C36 Cl1 F5 Rb6 (space group Pm); r²SCAN+rVV10; net spin moment: 0.0 μ_B/atom
Br2 Co1 Se1 (space group Fdd2); r²SCAN+rVV10 (remark: the magnetic order is undecided); net spin moment: 0.2 μ_B/atom
B2 K3 O12 Ta3 (space group P-62m); DFT (r2SCAN); net spin moment: 0.0 μ_B/atom
Cs1 Na1 Sn2 (space group P2<sub>1</sub>/c); DFT (r2SCAN); net spin moment: 0.0 μ_B/atom
H1 La1 Te1 (space group P6<sub>3</sub>/mmc); DFT (PBE); net spin moment: 0.0 μ_B/atom
Bi1 Na1 Pb1 Te3 (space group Imm2); r²SCAN+rVV10; net spin moment: 0.0 μ_B/atom
Br1 F2 P1 (space group Pnma); r²SCAN+D4; net spin moment: 0.0 μ_B/atom
H4 N1 P1 (space group P-1); PBE+D3; net spin moment: 0.0 μ_B/atom
Hg3 Na1 Rh1 (space group Pm-3m); DFT (r2SCAN); net spin moment: 0.0 μ_B/atom
B1 Si1 V1 (space group Cmcm); DFT (r2SCAN); net spin moment: 0.0 μ_B/atom
Cr2 I1 O7 (space group P1); r²SCAN+rVV10 (remark: the magnetic order is undecided); net spin moment: 0.3 μ_B/atom
Br6 Li1 Tl2 (space group P-1); r²SCAN+rVV10; net spin moment: 0.0 μ_B/atom